compound  space group  system  functional  remark  result
LuGe2 (lutetium germanide)  Cmcm  averaged over orientations, single crystal with fully diffuse surfaces  RPBE + a Boltzmann size-effect model  not checked against measurements; its bulk resistivity comes from a calculation that missed its lab check  thin-film resistivity at 295 K and 5 nm thickness 40.8 micro-ohm cm; thin-film resistivity at 295 K and 10 nm thickness 33.4 micro-ohm cm; thin-film resistivity at 295 K and 20 nm thickness 29.6 micro-ohm cm; thin-film resistivity at 295 K and 50 nm thickness 27.5 micro-ohm cm
an O vacancy near the interface of amorphous HfO2 on monolayer WSe2  -  6.3 Å into the amorphous HfO2 from interface 2, at a site bonded to 3 Hf  HSE06+D3(BJ)  one site in one model; this method missed its lab check  A_iso(177Hf) of the atom with the highest spin population, q = +1 206.2 MHz
adsorbate-free Cu2O(111)  -  ordered monolayer of the amine C12H27N (R-NH2 → RNH2*, R = dodecyl), 4.84 molecules per nm², 3 per cell  optB88-vdW on rev-vdW-DF2 geometries  not checked against measurements; a non-stoichiometric surface may be more stable; not every molecule is bonded to the surface; includes a rearrangement of the surface  grafting energy per molecule from the vapour onto the ungrafted surface (favourable when negative) -2.66 eV
hydroxylated m-HfO2(-111) slab with 2.3 singly coordinated and 2.3 bridge-bonded OH groups per nm² of surface  -  surface Hf atom (bonded to 6 O, and to N of the adsorbate; 1.5 Å below the adsorbate-free surface's top heavy atom) beside the adsorbed product of the step O-H* + O-Hf(C5H5)(NMe2)2* → (O)2Hf(C5H5)(NMe2)* + HNMe2 (earlier: HfCp(NMe2)3 binds at O-H and loses NMe2 as HNMe2), coverage 0.76 per nm²  PBEsol ΔSCF on r2SCAN+rVV10 geometries  its lab check passed, but had no case like this; the product may have lower forms; less sure for a transition metal in a compound  ΔEB(Hf 4f7/2) relative to the substrate line -0.07 eV
β-Si3N4  P63/m  Sb on Si's site, charge +1, atom: Si with 4 N at 1.71 to 1.75 Å, 3.0 Å from the defect  PBEsol ΔSCF on r2SCAN geometries  such values missed their lab check; the frozen core may make Si's shifts 10 to 20% too large  Si 2p BE shift vs. pristine crystal 0.57 eV
Al-rich anti-phase boundary on the (1 1 1) plane with translation vector 1/2[1 -1 1] in OsAl (CsCl structure)  -  -  LAK + Landauer transport  the same calculation in r2SCAN missed its lab check on pure metals' clean boundaries  area-specific resistance 1.42 fΩ m²; mean probability of electron backscattering at the interface 65.8 %; Landauer–Büttiker conductance per unit area 0.4645 ×10¹⁵ S/m²
gas-phase reaction AlMe3(OH2) → AlMe3 + H2O  -  -  a collision-limit estimate on r2SCAN-D4//PBE0-D3(BJ)  not checked against measurements  log10(k∞,max/s⁻¹) at 200 °C 9.2; log10(k∞,max/s⁻¹) at 300 °C 10.4; log10(k∞,max/s⁻¹) at 400 °C 11.3
clean molybdenum (110) surface  -  diethyl disulfide adsorbed, 1.12 nm² cell  transition-state theory on rev-vdW-DF2//r2SCAN+rVV10  this method missed its lab check on desorption  activation energy of non-dissociative desorption at 250 °C (Arrhenius) 2.16 eV; log10[k_des,mol (s⁻¹)] at 150 °C -8.2; log10[k_des,mol (s⁻¹)] at 250 °C -3.3; log10[k_des,mol (s⁻¹)] at 350 °C 0.1; log10[k_des,mol (s⁻¹)] at 450 °C 2.4
gas-phase dissociative electron attachment e⁻ + Ru(allyl)Cl(CO) → Ru(allyl)(CO) + Cl⁻  -  -  B2GP-PLYP-D3(BJ)//ωB97X-D3(BJ)  not checked against measurements  thermodynamic threshold (T = 0 K) 0.61 eV
intermediate in the aqueous cleavage of the Si-N bond of Si(NH2)3-NHCH3 (a cluster model of SiCN) by water  -  3 further explicit waters, in pure water, associative path; at this point: adduct  B3LYP-D4/C-PCM  -  internuclear distance of the scissile Si–N bond to the leaving group 2.116 angstrom; internuclear separation R(Si–O) of the new bond 1.753 angstrom; angle between the newly formed bond and the leaving-group bond 176 degrees
an isolated pair of neutral Be and Se atoms  -  lowest electronic state found, classical scattering by the repulsive part of the potential, by centre-of-mass energy  scalar-relativistic ωB97M-V  not checked against measurements  transport cross section at 100 eV 2.05 Å²; transport cross section at 300 eV 1.06 Å²; transport cross section at 1000 eV 0.457 Å²; transport cross section at 3000 eV 0.174 Å²
conversion of adsorbed Al(C2H5)2 and adsorbed Ta(CH3)3Cl2 into adsorbed Al(C2H5)2Cl and adsorbed Ta(CH3)3Cl on Al-terminated Al3Ta(110)  -  -  RPBE//rev-vdW-DF2  an adsorbed state has a lower form, perhaps behind a barrier; a lower minimum lies just before the saddle  E_act vs. separately adsorbed reactants 0.16 eV
intermetallic YMgGa  P-62m  r2SCAN structure  LAK  -  mean Fermi velocity vF 4.56 ×10⁵ m/s
surface reaction CHCC(a) → CH(a) + C2(a) over Si-terminated IrSi(011) (axes b < a < c)  -  -  rev-vdW-DF2  this method missed its lab check  reaction barrier measured from the adsorbed reactant 1.50 eV
(Ta, N) co-doped rutile TiO2 with 1 Ta replacing Ti and 1 N replacing O in 8 formula units  -  lowest arrangement found, stress-free, space group Cm, the ideal rutile cell's axes a ≤ b  DFT (LDA)  the same calculation in r2SCAN+rVV10 missed its lab check; undoped rutile TiO2 comes out much too soft  polar soft-mode frequency ωSM along a 84 cm^-1; frequency of the b-polarised soft phonon 84 cm^-1; soft TO mode frequency for E ∥ c 99 cm^-1; proportion of the ionic dielectric response along a arising from the soft phonon 0.15; soft-mode dielectric strength normalised to the sum over all polar phonons (E ∥ b) 0.15; relative contribution of the soft mode to the lattice dielectric constant along c 0.29
tetragonal (P42/nmc) Hf0.5Zr0.5O2 with Sc on 6.25% of the cation sites and compensating vacancies on 1.56% of the O sites  -  clamped to the polar phase's (111) plane at -1% biaxial strain, in its own lowest orientation, one quasi-random Hf15Zr15Sc2O63 cell  r2SCAN+rVV10  -  ECN(Sc) 6.1; mean bond distance of Sc to its bonded neighbours 2.134 angstrom; ECN(Hf) 6.6; mean bond distance of Hf to its bonded neighbours 2.130 angstrom; ECN(Zr) 6.7; mean bond distance of Zr to its bonded neighbours 2.153 angstrom
gaseous ZrF2(NMe2)2⁺  -  doublet, cation of: bis(dimethylamido)difluorozirconium  ωB97X-D3(BJ)  -  lowest Hirshfeld spin population of any NMe2 ligand 0.15; maximum Hirshfeld spin population on a single dimethylamido ligand 0.89
polar orthorhombic (Pca21) Hf0.5Zr0.5O2 with In on 12.5% of the cation sites and compensating vacancies on 3.12% of the O sites  -  stress-free, one quasi-random Hf14Zr14In4O62 cell, uniform polarization reversal with oxygen crossing the cation planes, through Pbcm  r2SCAN+rVV10  this method missed its lab check; real films switch at far lower fields  intrinsic coercive field from the maximum slope of the switching path, forward 19.0 MV/cm; Ec (intrinsic, max. path slope, backward) 19.5 MV/cm
SiIN(C(CH3)(NCH3))(CH3) adsorbate on Co–Si-terminated CoSi(100)  -  -  RPBE//rev-vdW-DF2  the same calculation in rev-vdW-DF2 missed its lab check; an adsorbate has partly split; close to its periodic image, so may depend on the cell's size  E_f vs. CH4(g), NH3(g), SiH4(g), HI(g) and H2(g) 3.58 eV
a-SiO2 (4.1 OH/nm²)  -  reaction O-H* + Zr(NMe2)4 → O-Zr(NMe2)3* + HNMe2 (Zr(NMe2)4 = tetrakis(dimethylamido)zirconium) at a full inhibitor layer of bis(dimethylamino)dimethylsilane (bound by SiMe2(NMe2)2 + H* → SiC4H12N* + C2H7N; 2.1 per nm²), 1.45 nm² cell  optB88-vdW//r2SCAN+rVV10  not checked against measurements; one patch of a glass that a learned potential made; the slab has a lower form  apparent barrier (transition state vs. separated reactants) -0.41 eV; activation barrier from the adsorbed state 0.59 eV; E(adsorbed products) − E(separated reactants) -1.45 eV; reaction energy from the separated reactants to the separated products -0.95 eV
zinc-blende BP  F-43m  interstitial Mg, charge +2, no free-carrier scattering, 1e20 defects/cm³  r2SCAN + T-matrix and Boltzmann transport  this method missed its lab check on dopants that give free carriers  κL (300 K, massless defect, IFC perturbation only) 291 W/mK
Al2O3 on (0001) 4H-SiC  -  C atom (bonded to 3 Si at 1.86 to 1.90 Å and 1 Al at 1.99 Å; 0.8 Å into the 4H-SiC from the interface at the C face (000-1) of 4H-SiC) in a stack  r2SCAN ΔSCF on HSE06 geometries  atoms' shifts narrowly missed their lab check; one small model of the interface  C 1s core-level shift with respect to the mean binding energy in the 4H-SiC interior -0.01 eV
solid Hf(C5Me5)(C7H15N2)(Me)2 (C7H15N2 has SMILES CCN=C[N-]C(C)(C)C)  -  molecular crystal, space group P21/c, 4 formula units per primitive cell, hypothetical packing copied from the Zr analogue, an ordered model of a disordered crystal  rev-vdW-DF2  this method missed its lab check on differences between like compounds; this functional's sublimation energies depend on the pseudopotentials  static energy of sublimation ΔE_sub, phonons and molecular vibrations excluded 132.1 kJ mol⁻¹; subl. enthalpy (298 K, ΔE_static − 2RT approximation) 127.2 kJ mol⁻¹; static sublimation energy without molecular relaxation 138.2 kJ mol⁻¹; ΔE_intra (crystal conformation → relaxed gas-phase conformation) -6.1 kJ mol⁻¹
gaseous IrH2Cl  -  name: chlorodihydridoiridium  CCSD(T)//ωB97X-D3(BJ)  not checked against measurements  first vertical ionization energy 9.20 eV; adiabatic ionization energy (AIE) 9.11 eV; electron affinity (vertical) 1.35 eV; adiabatic EA 2.54 eV; negative-ion vertical detachment energy 2.95 eV